Simulation summary

Li2ZnSiSe4 (P21/c) / HSEsol / magnetic moment 0.00 μ_B/atom
SrTeO3 (R3m) / DFT-r2SCAN / calculated band-gap energy 1.76 eV
ZrTiTe4 (C2/m) / r2SCAN+rVV10 / magnetic moment 0.00 μ_B/atom
Mg5Be3B12 (R-3m) / DFT-PBE / magnetic moment 0.00 μ_B/atom
Ti2Nb7V (P4mm) / DFT-PBE / modulus of rigidity 17 GPa / Young's modulus E 50 GPa
Ta9W5Rh2 (I4/mmm) / DFT-PBE / magnetic moment 0.00 μ_B/atom
BaZr2N3I (P4/nmm) / r2SCAN+rVV10 / magnetic moment 0.00 μ_B/atom
Rb2Hg3Te4 (Ibam) / DFT-HSE06 / calculated smallest direct gap 1.98 eV